With harmonic transition-state theory on rev-vdW-DF2, we obtain for CHOH(a) → CH(a) + OH(a) at the Si-terminated Mo3Si(110) surface (remark: this method missed its lab check on barriers) a log10 k_f(200 °C) in s⁻¹ of 9.5, a log10 k_f(300 °C) in s⁻¹ of 10.2, a log10 k_f(400 °C) in s⁻¹ of 10.7 and a log₁₀(k_−1/s⁻¹), reverse step, per site with θ = 1 for each reacting adsorbate, T = 300 °C of -0.2.
Calculations on the reaction CH3C(C)CC(CH)CH3* → CH3C(C)CCCH3* + CH* on Ru(10-11) with harmonic transition-state theory on rev-vdW-DF2 (remark: this method missed its lab check on barriers) yield a log10 k_f(200 °C) in s⁻¹ of 7.0, a log10 k_f(300 °C) in s⁻¹ of 8.1, a log10 k_f(400 °C) in s⁻¹ of 8.8 and a log₁₀(k_−1/s⁻¹), reverse step, per site with θ = 1 for each reacting adsorbate, T = 300 °C of -0.1.
With harmonic transition-state theory on RPBE//rev-vdW-DF2, we obtain for Al(iPr-amd)Cl2* → AlCl2* + iPr-amd* on Al/Ni-terminated NiAl(110) (iPr-amd: N,N'-diisopropylacetamidinate) (remark: the reactant is unbound in this method, so this means little) a log10 k_f(200 °C) in s⁻¹ of 6.5, a log10 k_f(300 °C) in s⁻¹ of 7.6 and a log10 k_f(400 °C) in s⁻¹ of 8.4.
With harmonic transition-state theory on r2SCAN+rVV10//rev-vdW-DF2, we obtain for hydrogen transfer from adsorbed SiH2N(C(CH3)(NCH3))(CH3) to the Ir(111) surface leaving adsorbed SiHN(C(CH3)(NCH3))(CH3) (remark: the same calculation in rev-vdW-DF2 missed its lab check on barriers; the saddle is mainly another motion than the bond's breaking) a log10 k_f(200 °C) in s⁻¹ of 13.0, a log10 k_f(300 °C) in s⁻¹ of 13.0, a log10 k_f(400 °C) in s⁻¹ of 13.0 and a log₁₀(k_−1/s⁻¹), reverse step, per site with θ = 1 for each reacting adsorbate, T = 300 °C of 3.6.
With harmonic transition-state theory on r2SCAN+rVV10//rev-vdW-DF2, we obtain for TaF5* + SiI3* -> TaF4* + SiFI3* on Si-terminated TaSi2 (10-12) (remark: the same calculation in rev-vdW-DF2 missed its lab check on barriers; further bonds break past the saddle) a base-10 logarithm of the per-site forward rate constant in s⁻¹ at 200 °C and unit coverages of 5.8, a base-10 logarithm of the per-site forward rate constant in s⁻¹ at 300 °C and unit coverages of 7.0, a base-10 logarithm of the per-site forward rate constant in s⁻¹ at 400 °C and unit coverages of 7.8 and a log₁₀(k_−1/s⁻¹), reverse step, per site with θ = 1 for each reacting adsorbate, T = 300 °C of 11.9.
Calculations on the dissociation of adsorbed CH3NHCH2CH into adsorbed CH3NHCH2C and H on Ni(111) with harmonic transition-state theory on RPBE//rev-vdW-DF2 yield a log10 k_f(200 °C) in s⁻¹ of 9.5, a log10 k_f(300 °C) in s⁻¹ of 10.2, a log10 k_f(400 °C) in s⁻¹ of 10.7 and a log₁₀(k_−1/s⁻¹), reverse step, per site with θ = 1 for each reacting adsorbate, T = 300 °C of 7.7.
Calculations on the reaction Mo(N(CH3)2)* → Mo(CH3NCH2)* + H* on Mo(111) with harmonic transition-state theory on rev-vdW-DF2 (remark: this method missed its lab check on barriers; the barrier may be too low, as DFT didn't follow the whole path) yield a log10 k_f(200 °C) in s⁻¹ of 8.1, a log10 k_f(300 °C) in s⁻¹ of 8.9, a log10 k_f(400 °C) in s⁻¹ of 9.5 and a log₁₀(k_−1/s⁻¹), reverse step, per site with θ = 1 for each reacting adsorbate, T = 300 °C of 7.5.
Calculations on the reaction CH3C(O)CHCHCHCH* + O* → CH3C(O)CHCHCHC* + OH* on Rh(211) with harmonic transition-state theory on RPBE//rev-vdW-DF2 yield a base-10 logarithm of the per-site forward rate constant in s⁻¹ at 200 °C and unit coverages of 6.4, a base-10 logarithm of the per-site forward rate constant in s⁻¹ at 300 °C and unit coverages of 7.6, a base-10 logarithm of the per-site forward rate constant in s⁻¹ at 400 °C and unit coverages of 8.4 and a log₁₀(k_−1/s⁻¹), reverse step, per site with θ = 1 for each reacting adsorbate, T = 300 °C of 0.6.
Calculations on CCCC* → 2 C2* on the Si-terminated IrSi(011) surface (b < a < c) with harmonic transition-state theory on RPBE//rev-vdW-DF2 yield a log10 k_f(200 °C) in s⁻¹ of -5.0, a log10 k_f(300 °C) in s⁻¹ of -2.0, a log10 k_f(400 °C) in s⁻¹ of 0.2 and a log₁₀(k_−1/s⁻¹), reverse step, per site with θ = 1 for each reacting adsorbate, T = 300 °C of 2.7.
With harmonic transition-state theory on RPBE//rev-vdW-DF2, we obtain for bond scission in adsorbed SiCl2F2 yielding SiCl2F* + F* on the Si/Ti-terminated (131) plane of the C54 polymorph of TiSi2 (Miller indices for a < b < c) (remark: DFT didn't follow the whole path) a log10 k_f(200 °C) in s⁻¹ of 8.0, a log10 k_f(300 °C) in s⁻¹ of 8.7, a log10 k_f(400 °C) in s⁻¹ of 9.3, a log₁₀(k_−1/s⁻¹), reverse step, per site with θ = 1 for each reacting adsorbate, T = 300 °C of -5.9 and a reactive sticking coefficient at 300 °C (log10) of -8.3.
With harmonic transition-state theory on RPBE//rev-vdW-DF2, we obtain for cleavage of hydrogen from surface-bound PH3, with PH2 and H both staying adsorbed, on CoSi2(111) terminated by silicon a log10 k_f(200 °C) in s⁻¹ of 4.2, a log10 k_f(300 °C) in s⁻¹ of 5.7, a log10 k_f(400 °C) in s⁻¹ of 6.9, a log₁₀(k_−1/s⁻¹), reverse step, per site with θ = 1 for each reacting adsorbate, T = 300 °C of 4.1 and a reactive sticking coefficient at 300 °C (log10) of -5.1.
With harmonic transition-state theory on rev-vdW-DF2, we obtain for cleavage of hydrogen from surface-bound CHC, with C2 and H both staying adsorbed, on Al3Ti(110) terminated by aluminum (remark: this method missed its lab check on barriers) a log10 k_f(200 °C) in s⁻¹ of 2.6, a log10 k_f(300 °C) in s⁻¹ of 4.5, a log10 k_f(400 °C) in s⁻¹ of 5.9 and a log₁₀(k_−1/s⁻¹), reverse step, per site with θ = 1 for each reacting adsorbate, T = 300 °C of 7.6.
Calculations on the surface reaction cyclo[C(CH2CH3)(SiH2)CHCHCHCH]* → cyclo[C(CH2CH3)(SiH)CHCHCHCH]* + H* over the Si-terminated (111) plane of NiSi2 with harmonic transition-state theory on optB88-vdW//rev-vdW-DF2 (remark: the same calculation in rev-vdW-DF2 missed its lab check on barriers) yield a log10 k_f(200 °C) in s⁻¹ of 8.4, a log10 k_f(300 °C) in s⁻¹ of 9.2, a log10 k_f(400 °C) in s⁻¹ of 9.8 and a log₁₀(k_−1/s⁻¹), reverse step, per site with θ = 1 for each reacting adsorbate, T = 300 °C of 6.6.
With harmonic transition-state theory on rev-vdW-DF2, we obtain for the reaction Al(EtCp)Cl2* → Al(EtCp)Cl* + Cl* on Al-terminated RuAl(100) (remark: this method missed its lab check on barriers; the saddle has no imaginary mode on a rigid slab) a log10 k_f(200 °C) in s⁻¹ of 9.0, a log10 k_f(300 °C) in s⁻¹ of 9.8, a log10 k_f(400 °C) in s⁻¹ of 10.4, a log₁₀(k_−1/s⁻¹), reverse step, per site with θ = 1 for each reacting adsorbate, T = 300 °C of 12.1 and a reactive sticking coefficient at 300 °C (log10) of 0.0.
With harmonic transition-state theory on rev-vdW-DF2, we obtain for the reaction Al(CH3CH(CH2)CH3)3* + TiCpCl3* → Al(CH3CH(CH2)CH3)3Cl* + TiCpCl2* on Al-terminated γ-TiAl(110) (remark: this method missed its lab check on barriers; the program warned about an electronic state; a lower minimum lies just before the saddle; only an estimate, as no saddle converged) a base-10 logarithm of the per-site forward rate constant in s⁻¹ at 200 °C and unit coverages of 7.8, a base-10 logarithm of the per-site forward rate constant in s⁻¹ at 300 °C and unit coverages of 8.3 and a base-10 logarithm of the per-site forward rate constant in s⁻¹ at 400 °C and unit coverages of 8.7.
Calculations on bond scission in NH2* yielding NH* + H* on Si-terminated TiSi(210) (axes chosen so that b < c < a) with harmonic transition-state theory on optB88-vdW//rev-vdW-DF2 (remark: the same calculation in rev-vdW-DF2 missed its lab check on barriers) yield a log10 k_f(200 °C) in s⁻¹ of 5.2, a log10 k_f(300 °C) in s⁻¹ of 6.5, a log10 k_f(400 °C) in s⁻¹ of 7.5 and a log₁₀(k_−1/s⁻¹), reverse step, per site with θ = 1 for each reacting adsorbate, T = 300 °C of 1.3.
Calculations on the dissociation step *O2 → 2 *O on the (100) facet of CoSi terminated by both Co and Si with harmonic transition-state theory on RPBE//rev-vdW-DF2 (remark: it probably has a faster way to split) yield a log10 k_f(200 °C) in s⁻¹ of 12.5, a log10 k_f(300 °C) in s⁻¹ of 12.6, a log10 k_f(400 °C) in s⁻¹ of 12.7, a log₁₀(k_−1/s⁻¹), reverse step, per site with θ = 1 for each reacting adsorbate, T = 300 °C of -14.3 and a reactive sticking coefficient at 300 °C (log10) of 0.0.
Calculations on Al(C2H5)3* → Al(C2H5)2* + C2H5* on Al-terminated θ-CuAl2(001) with 21.9 preadsorbed Cu atoms per nm² (1.46 nm² cell) with harmonic transition-state theory on r2SCAN+rVV10//rev-vdW-DF2 (remark: the same calculation in rev-vdW-DF2 missed its lab check on clean surfaces' barriers; the surface itself rearranges; the layer rearranges into a lower form than its reference; an adsorbed state may be short-lived; the layer has a lower arrangement that the search missed; counts from the reactant's rearranged layer; the layer is metastable; may be too fast, as any rise to the separated fragments isn't counted) yield a log10 k_f(200 °C) in s⁻¹ of 8.8, a log10 k_f(300 °C) in s⁻¹ of 9.6 and a log10 k_f(400 °C) in s⁻¹ of 10.2.
With harmonic transition-state theory on optB88-vdW//rev-vdW-DF2, we obtain for the SiCH3* + H* → CH4* + Si* step on the Si-terminated (112) facet of tetragonal MoSi2 (remark: the same calculation in rev-vdW-DF2 missed its lab check on barriers; the surface itself rearranges) a base-10 logarithm of the per-site forward rate constant in s⁻¹ at 200 °C and unit coverages of -9.8, a base-10 logarithm of the per-site forward rate constant in s⁻¹ at 300 °C and unit coverages of -5.7, a base-10 logarithm of the per-site forward rate constant in s⁻¹ at 400 °C and unit coverages of -2.8 and a log₁₀(k_−1/s⁻¹), reverse step, per site with θ = 1 for each reacting adsorbate, T = 300 °C of -5.2.
With harmonic transition-state theory on RPBE//rev-vdW-DF2, we obtain for the dissociation of adsorbed Al(N(CH3)2)2F into adsorbed Al(N(CH3)2)F and N(CH3)2 on Al/Ir-terminated IrAl(110) a log10 k_f(200 °C) in s⁻¹ of 5.0, a log10 k_f(300 °C) in s⁻¹ of 6.5, a log10 k_f(400 °C) in s⁻¹ of 7.5, a log₁₀(k_−1/s⁻¹), reverse step, per site with θ = 1 for each reacting adsorbate, T = 300 °C of 7.4 and a reactive sticking coefficient at 300 °C (log10) of -1.6.
Calculations on Rh(CH2CHCH2)(CO)2* dissociation into Rh(CH2CHCH2)(CO)* and CO* on the Al/Rh-terminated RhAl(110) surface with harmonic transition-state theory on RPBE//rev-vdW-DF2 yield a log10 k_f(200 °C) in s⁻¹ of 10.9, a log10 k_f(300 °C) in s⁻¹ of 11.3, a log10 k_f(400 °C) in s⁻¹ of 11.5, a log₁₀(k_−1/s⁻¹), reverse step, per site with θ = 1 for each reacting adsorbate, T = 300 °C of 5.9 and a reactive sticking coefficient at 300 °C (log10) of 0.0.
Calculations on the reaction Sc(cyclo[C(CH2)CHCHCHCH])(MeCp)2* → Sc(MeCp)2* + cyclo[C(CH2)CHCHCHCH]* on Al/Sc-terminated Al3Sc(111) with harmonic transition-state theory on RPBE//rev-vdW-DF2 (remark: a bond is so stretched that an adsorbate may be little more than its pieces; the path may rise further; the path may not begin at the reactant's pose; only an estimate, as no saddle converged) yield a log10 k_f(200 °C) in s⁻¹ of 13.0, a log10 k_f(300 °C) in s⁻¹ of 13.1 and a log10 k_f(400 °C) in s⁻¹ of 13.1.
Calculations on (CH3)2NNH2* → N(CH3)2* + NH2* on Cu(111) with harmonic transition-state theory on optB88-vdW//rev-vdW-DF2 (remark: the same calculation in rev-vdW-DF2 missed its lab check on barriers) yield a log10 k_f(200 °C) in s⁻¹ of 6.2, a log10 k_f(300 °C) in s⁻¹ of 7.5, a log10 k_f(400 °C) in s⁻¹ of 8.5, a log₁₀(k_−1/s⁻¹), reverse step, per site with θ = 1 for each reacting adsorbate, T = 300 °C of 2.2 and a reactive sticking coefficient at 300 °C (log10) of -2.1.
Calculations on Ni(CH2CHCH2)(CH2CHCH)* dissociation into Ni(CH2CHCH2)* and CH2CHCH* on the Ni/Si-terminated NiSi(111) surface with harmonic transition-state theory on RPBE//rev-vdW-DF2 yield a log10 k_f(200 °C) in s⁻¹ of 12.0, a log10 k_f(300 °C) in s⁻¹ of 12.1, a log10 k_f(400 °C) in s⁻¹ of 12.1 and a log₁₀(k_−1/s⁻¹), reverse step, per site with θ = 1 for each reacting adsorbate, T = 300 °C of 7.8.